Simulation summary

## tetragonal Al4Au3SnY2 in P-4m2, neutral aluminum-on-yttrium antisite defect, 40-atom simulation cell
DFT (r2SCAN) results
electronic DOS in a window of about ±0.4 eV centered on the Fermi energy: 0.289 states/eV per atom

## monoclinic Nb2PdS6 in C2/m
DFT (r2SCAN) results
electronic DOS in a window of about ±0.4 eV centered on the Fermi energy: 0.131 states/eV per atom

## tetragonal Au2CuIn2Sn in P-4m2
optB86b-vdW results
electronic DOS in a window of about ±0.4 eV centered on the Fermi energy: 0.374 states/eV per atom

## orthorhombic CoCuFeGe2 in Pmma
hybrid DFT (HSE06) results
electronic DOS in a window of about ±0.4 eV centered on the Fermi energy: 0.284 states/eV per atom